Calculated properties

Q: What does HSE06 (partly with r2SCAN force constants) + T-matrix and Boltzmann transport give for interstitial Na in wurtzite ZnO (space group P63mc) (charge +1, no free-carrier scattering, 1e20 defects/cm³, 300 K, relaxation-time approximation) (remark: the same calculation in r2SCAN missed its lab check on dopants that give free carriers; the defect's scattering is probably a little low)?
A: The frequency at which the cumulative κL reaches 50% of its total is 1.7 THz and the MFP at the 50% point of the phonon thermal conductivity accumulation function is 210 nm.

Q: What does HSE06 (partly with r2SCAN force constants) + T-matrix and Boltzmann transport give for the Fe interstitial in tetragonal rutile tin dioxide (charge +2, 4 unpaired electrons, no free-carrier scattering, 1e20 defects/cm³, 300 K, relaxation-time approximation) (remark: the same calculation in r2SCAN missed its lab check on dopants that give free carriers; the defect's scattering is probably a little low; leaves out scattering by the defect's spin or reorientation)?
A: The frequency at which the cumulative κL reaches 50% of its total is 2.3 THz and the MFP at the 50% point of the phonon thermal conductivity accumulation function is 100 nm.

Q: What does r2SCAN + T-matrix and Boltzmann transport give for a Sr-for-Ga substitution in indium gallium zinc oxide (space group R3m, rhombohedral) (ordered model, charge -1, no free-carrier scattering, 1e20 defects/cm³, 300 K, relaxation-time approximation) (remark: this method missed its lab check on dopants that give free carriers; the defect's scattering is probably a little low; the real, disordered material conducts heat much less well)?
A: The frequency at which the cumulative κL reaches 50% of its total is 1.3 THz and the MFP at the 50% point of the phonon thermal conductivity accumulation function is 230 nm.

Task: estimate the HSE06 (partly with r2SCAN force constants) + T-matrix and Boltzmann transport result for the H interstitial in cubic aluminum phosphide (charge -1, no free-carrier scattering, 1e20 defects/cm³, 300 K, relaxation-time approximation) (remark: the same calculation in r2SCAN missed its lab check on dopants that give free carriers; the defect's scattering is probably a little low; rough, as an atom is too loosely held to be harmonic).
Answer: frequency at which the cumulative κL reaches 50% of its total 3.8 THz and MFP at the 50% point of the phonon thermal conductivity accumulation function 74 nm